DFT-HSE06 predicts that the silicon-arsenic pair (Siᵢ–As_Si) in elemental silicon-I (charge-state-specific ground-state geometry) (remark: the pair may not be bound; a charge isn't stable at this strain) has a change in defect formation energy at +2% biaxial strain in the (001) plane, most favorable orientation, charge state +3, Fermi level at the VBM of 239 meV. DFT-r2SCAN gives O interstitial in an amorphous Ga-Zn mixed oxide (Ga:Zn = 2:1 by moles of metal) (charge -2, as an oxide ion, with O bonded to Ga at 1.85 Å, Ga at 1.90 Å, Zn at 1.98 Å) (remark: a learned potential made the glass) a harmonic frequency of the defect's highest localized mode with the host clamped of 650 cm⁻¹ and a q_Bader of that O of -1.31 e. r²SCAN on r²SCAN+rVV10 geometries gives a surface Mo atom (bonded to 10 Mo, and to C of the adsorbate; level with the adsorbate-free surface's top heavy atom; one of 4 alike) beside reacted HfCp2Me2 (split into C11H13Hf (on Mo) and CH3 (on Mo)) on clean (110) surface of molybdenum (adsorbed at a surface density of 0.89 × 10¹⁴ per cm²) (remark: other products may be lower) a ground-state QTAIM charge of Mo of 0.12 e, a final-state partial charge on Mo from Bader analysis, including the charge of the core hole of -0.31 e and a full span of initial-state Mo 3d5/2 XPS shifts within the set of like atoms (highest − lowest) of 0.10 eV. DFT-PBEsol predicts that diffusion of titanium-site indium via titanium vacancies in C54 titanium disilicide (Fddd) (path: the lowest for long-range travel along one line) (remark: a rival form or path lies close; not checked against measurements) has a migration barrier at a hydrostatic volumetric strain of -1.5% of 4.252 eV, a migration barrier at a hydrostatic volumetric strain of +1.5% of 4.002 eV, a migration energy at -2% biaxial strain in the (001) plane of 4.373 eV, a migration energy at +2% biaxial strain in the (001) plane of 3.779 eV, an Em under [100] uniaxial stress at -1% strain of 4.176 eV and an Em under [100] uniaxial stress at +1% strain of 4.058 eV. r²SCAN+rVV10 predicts that a free-standing (001) film of 6 cation layers cut from β (C2/m) Ga2O3 (indexed on a 12.2 × 3.0 × 5.8 Å cell, in-plane lattice relaxed, with areas as cut, bare) (remark: not checked against measurements; the k-mesh can miss a band edge) has an average bulk-based EA of the two surfaces of 6.78 eV. PBE0-D3(BJ)//ωB97X-D3(BJ) predicts that vapor-phase NH₃ addition to RuO₄ producing RuO₂(NH₂O)(OH) (remark: not checked against measurements) has a ΔH_rxn at 298 K of -36.9 kJ mol⁻¹. DFT-PBEsol predicts that Al-Ta divacancy in Al3Ta (I4/mmm) (D022 structure) (remark: not checked against measurements) has an E_bind (isolated defects minus complex) for Al vacancy and Ta vacancy of 0.10 eV. RPBE//rev-vdW-DF2 gives the reaction TiHBr3* + H* → TiBr3* + H2* on Al-terminated γ-TiAl(110) (remark: the saddle is only one stage's, and another may be higher; a lower path, on which other bonds change too, may exist; DFT didn't follow the whole path) a barrier height from the separately adsorbed reactants of 1.38 eV. r²SCAN on r²SCAN+rVV10 geometries predicts that a C atom (in CH3; bonded to 3 H, and to 3 Ru of the surface; one of 2 alike) of reacted InMe3 (split into CH3In (on Ru) and 2 × CH3 (on Ru)) on bare Ru(0001) (coverage 0.99 per nm²) (remark: other products may be lower) has a ground-state QTAIM charge of C of -0.39 e, a final-state partial charge on C from Bader analysis, including the charge of the core hole of -1.20 e and a change in adsorbate Bader electron population from the ground state to the core-hole state (overestimates electron transfer) of 0.72. r²SCAN+rVV10 predicts that the reaction MoCl5 → MoCl4* + Cl* at a full inhibitor layer of iodoethane (bound by EtI + H* → C2H5* + HI; 4.5 per nm²), less one molecule per cell, on a-Al₂O₃ (7.2 OH/nm²) (1.11 nm² periodic slab model) (remark: an unconfirmed saddle; one patch of a glass that a learned potential made; the slab has a lower form) has a partial charge of the reacting Al atom at the transition state from Bader analysis of 2.58 e, a partial charge of the reacting O atom at the transition state from Bader analysis of -1.41 e, a partial charge of the reacting Mo atom at the transition state from Bader analysis of 2.09 e and a partial charge of the reacting Cl atom at the transition state from Bader analysis of -0.38 e. DFT-r2SCAN predicts that Mo substituting for Ni at the (110) twin boundary in MnP-type NiSi (substituting for Ni 2.7 Å from the boundary plane, one solute atom per 0.68 nm²) (remark: not checked against measurements) has an energy change on moving the solute from a substitutional site in bulk NiSi to the segregation site of -0.22 eV. CCSD(T)//ωB97X-D3(BJ) gives gaseous Fe(CO)2 (name: dicarbonyliron) (remark: not checked against measurements; spin-contaminated) a vertical electron affinity (VEA) of 0.66 eV. DFT-r2SCAN predicts that a Ga atom (bonded to 5 O at 1.83 to 2.15 Å) in amorphous In-Ga-Zn-O (In:Ga:Zn = 1:4:1) (pristine, quenched model 2) (remark: such values missed their lab check; a learned potential made the glass) has a ⁷¹Ga quadrupolar coupling constant C_Q of 18.6 MHz and an EFG tensor asymmetry of 0.83. r²SCAN-D4//ωB97X-D3(BJ) gives the gas-phase dissociative ionization e⁻ + SiF(OH)2 → SiF(OH)⁺ + OH + 2 e⁻ (remark: not checked against measurements) a minimum energy thermochemically required for the reaction at 0 K of 13.18 eV. transition-state theory with Eckart tunneling on PBE0-D3(BJ)//ωB97X-D3(BJ) gives the gas-phase abstraction Cu(iPr-amd) + CH3 → Cu(CH3CH(CH2)NC(CH3)NCH(CH3)CH3) + CH4 (iPr-amd: N,N'-diisopropylacetamidinate) (remark: not checked against measurements; the pair may be trapped as a complex) a log10 k_HPL at 100 °C (k in cm³/molecule/s) of -15.7, a log10 k_HPL at 200 °C (k in cm³/molecule/s) of -15.5, a log10 k_HPL at 300 °C (k in cm³/molecule/s) of -15.2 and a log10 k_HPL at 400 °C (k in cm³/molecule/s) of -15.0. r²SCAN-D4//ωB97X-D3(BJ) predicts that the gas-phase dissociative ionization e⁻ + MoCp2F → MoCp2⁺ + F + 2 e⁻ (remark: not checked against measurements) has a minimum energy thermochemically required for the reaction at 0 K of 10.46 eV.